First-principles data

Calculations on the (010) facet of orthorhombic ordered Zr$_{0.5}$Ti$_{0.5}$Si in Pmc2$_{1}$ (15.4 Å film) with PBE yield a density of states within about 0.2 eV of the Fermi energy of 0.608 states/eV per atom. With PBE, we obtain for the (010) facet of orthorhombic WHfO$_{4}$ in Pmn2$_{1}$ (9.8 Å film) a density of states within about 0.2 eV of the Fermi energy of 0.348 states/eV per atom. With PBEsol, we obtain for the (111) facet of cubic Co in Fm$\bar{3}$m (10.0 Å film) a density of states within about 0.2 eV of the Fermi energy of 1.124 states/eV per atom, a near-E$_{F}$ spin polarization of -73.49 % and a max. atomic spin moment m$_{s}$ of 1.728 Bohr magnetons. With PBE, we obtain for a (110) slab of AlNi (about 12 Å thick) a density of states within about 0.2 eV of the Fermi energy of 0.475 states/eV per atom. Calculations on a (110) slab of RuHf (about 9 Å thick, with Zr for the outermost Hf) with PBE yield a density of states within about 0.2 eV of the Fermi energy of 0.737 states/eV per atom. With optB88-vdW, we obtain for the (001) facet of cubic RuFe in Fd$\bar{3}$m (7.3 Å film) (remark: not the ground state; doubtful) a density of states within about 0.2 eV of the Fermi energy of 1.496 states/eV per atom. With PBEsol, we obtain for rhombohedral CdIr$_{4}$ in R$\bar{3}$m a density of states within about 0.2 eV of the Fermi energy of 0.894 states/eV per atom. With LDA, we obtain for the (111) facet of Cu3Au-type Ni$_{3}$Pt (4.2 Å film) a density of states within about 0.2 eV of the Fermi energy of 2.010 states/eV per atom, a near-E$_{F}$ spin polarization of -75.86 % and a max. atomic spin moment m$_{s}$ of 0.721 Bohr magnetons. Calculations on a sheet of 1T-TiTe2 in P-3m1 (5 layers) with LDA yield a density of states within about 0.2 eV of the Fermi energy of 0.519 states/eV per atom. With r²SCAN+D3(BJ), we obtain for monoclinic WNbS$_{2}$Te$_{2}$ in Cm a density of states within about 0.2 eV of the Fermi energy of 0.601 states/eV per atom. With r²SCAN+rVV10, we obtain for 1T-CrTe$_{2}$ in P$\bar{3}$m1 a density of states within about 0.2 eV of the Fermi energy of 0.450 states/eV per atom, a ⟨v$_{F}$⟩ of 6.023 10⁵ m/s, a near-E$_{F}$ spin polarization of 27.43 % and a max. atomic spin moment m$_{s}$ of 3.015 Bohr magnetons. Calculations on a (10-10) film of Sc2Al (about 13 Å thick, with Mg for the outermost Sc) with PBE yield a density of states within about 0.2 eV of the Fermi energy of 1.033 states/eV per atom. With PBE, we obtain for the (11$\bar{2}$0) facet of hexagonal ordered NiSe$_{0.5}$S$_{0.5}$ in P$\bar{6}$m2 (7.1 Å film) a density of states within about 0.2 eV of the Fermi energy of 1.044 states/eV per atom. Calculations on the (001) facet of δ′-Ti$_{2}$N in I4$_{1}$/amd (11.0 Å film) with rev-vdW-DF2 yield a density of states within about 0.2 eV of the Fermi energy of 0.596 states/eV per atom. Calculations on a two-dimensional crystal of monoclinic NbZrHfTe$_{6}$ in Cm (1 layer) with PBE yield a density of states within about 0.2 eV of the Fermi energy of 0.526 states/eV per atom. With optB88-vdW, we obtain for a two-dimensional crystal of rhombohedral NbSSe in R3m (4 layers) a density of states within about 0.2 eV of the Fermi energy of 0.903 states/eV per atom. Calculations on a (0001) film of In (about 8 Å thick) with PBEsol yield a density of states within about 0.2 eV of the Fermi energy of 0.509 states/eV per atom. Calculations on the (11-20) surface of AgAl in R-3m (8.7 Å film) with r2SCAN yield a density of states within about 0.2 eV of the Fermi energy of 0.389 states/eV per atom. Calculations on hexagonal ordered Hf$_{0.5}$Zr$_{0.5}$ in P$\bar{6}$m2 with PBEsol yield a density of states within about 0.2 eV of the Fermi energy of 0.907 states/eV per atom and a ⟨v$_{F}$⟩ of 3.285 10⁵ m/s. Calculations on the (010) facet of orthorhombic Pt$_{2}$Mo in Immm (7.9 Å film) with PBEsol yield a density of states within about 0.2 eV of the Fermi energy of 0.984 states/eV per atom. Calculations on orthorhombic NiMg$_{3}$C$_{4}$ in Immm with r2SCAN yield a density of states within about 0.2 eV of the Fermi energy of 0.296 states/eV per atom. With PBE, we obtain for tetragonal Cu$_{2}$CeSiGe in I4mm (remark: doubtful) a density of states within about 0.2 eV of the Fermi energy of 1.161 states/eV per atom and a near-E$_{F}$ spin polarization of 63.75 %. With PBEsol, we obtain for the (11-20) surface of WC-type MoN in P-6m2 (7.2 Å film) a density of states within about 0.2 eV of the Fermi energy of 0.686 states/eV per atom. With LDA, we obtain for cubic Fe in Fm$\bar{3}$m (remark: doubtful) a density of states within about 0.2 eV of the Fermi energy of 1.568 states/eV per atom and a ⟨v$_{F}$⟩ of 3.869 10⁵ m/s.